Crystal & Symmetry & Functional & Result \\
\hline
triclinic Sn$_{13}$Co$_2$ & P$\bar{1}$ & r2SCAN & calculated density 7.11 g cm⁻³; energy relative to competing phases 126 meV/atom; atomization energy per atom 3.33 eV/atom; D(E$_F$) 0.35 per eV per atom \\
Mg2Pd5Cu & Pbam & RPBE & DFT-RPBE adsorption energy E$_{ads}$ of H -0.48 eV \\